Calculated properties

orthorhombic dichromium boride by r2SCAN meta-GGA → largest atomic moment 1.15 μB, magnetisation 0.00 T, size of the spin polarisation at Fermi level 0.00 %, lead of parallel spins over the best other order -11 meV per magnetic atom
Y2Ni4GaSi3 (P-4m2), (112) surface, no spin by r2SCAN meta-GGA → surface energy 1.61 J/m²